{"formula": "RbNa₂ScP₂O₈", "sg": "P3̄m1", "xc": "r2SCAN", "modulus of elasticity in shear [GPa]": 46, "E-modulus [GPa]": 113}
{"formula": "SrSnF4", "sg": "P4/nmm", "xc": "r2SCAN", "modulus of elasticity in shear [GPa]": 11, "E-modulus [GPa]": 29}
{"formula": "bismuth scandium telluride (BiScTe)", "sg": "P4/nmm", "xc": "r²SCAN+rVV10", "modulus of elasticity in shear [GPa]": 31, "E-modulus [GPa]": 77}
{"formula": "InAgSr₂AsPH₂", "sg": "Pmna", "xc": "r2SCAN", "modulus of elasticity in shear [GPa]": 28, "E-modulus [GPa]": 70}